crystal; space group; system; functional; result
AlPCl8; F-43m; -; r2SCAN+D4; atomic volume 29 Å³ per atom
TaNb5Te4; P4mm; -; r2SCAN+rVV10, from the Fermi surface; mean plasma frequency 4.19 eV
Bi2Ir2O7 (bismuth iridate); Fd-3m; -; DFT-r2SCAN; "width of the photon-energy range with indefinite permittivity 0.00 eV; minimum plasma frequency over polarization directions 2.72 eV; −Re(ε)/Im(ε) at a wavelength of 633 nm 0.00; 633 nm reflectivity contrast between light polarizations 0 points; second-largest principal plasma energy ħω_p as a fraction of the largest 1; ⟨ε_2^inter⟩ (λ = 800–2500 nm) 7.6"
Zr6CoBi2; P-62m; -; DFT-r2SCAN; "charge-current spin polarization P_j (majority spin positive) 0.0 %; min. plasma freq. over all directions 1.75 eV; maximum directional plasma frequency ω_p,max 4.75 eV; electron mean free path–resistivity product λρ_0 18.4 10⁻¹⁶ Ω m²; ρλ along the best axis 7.9 10⁻¹⁶ Ω m²; resistivity–mean free path product along the least favorable axis 55.0 10⁻¹⁶ Ω m²"
Be2TaN3; P-3m1; -; DFT-r2SCAN; computed energy gap 1.0 eV
Ca2PdPt2; Immm; -; DFT-r2SCAN; computed energy gap 0.0 eV
CaBiO2Br; Cmcm; temperature: 300; DFT-r2SCAN; "max. principal κ_L (300 K, BTE, r2SCAN) 4.57 W/m·K; r2SCAN-BTE orientationally averaged lattice thermal conductivity at 300 K in the isotopically pure limit 2.95 W/m·K; Γ_4ph/Γ_total of heat-carrying phonons at 300 K (r2SCAN, BTE) 14 %; Λ at κ_cum/κ_L = 0.5 (r2SCAN phonon BTE, 300 K) 7.1 nm"
Ti3TaC2N2; R-3m; -; r2SCAN+rVV10; net magnetic moment μ 0.0 μB per atom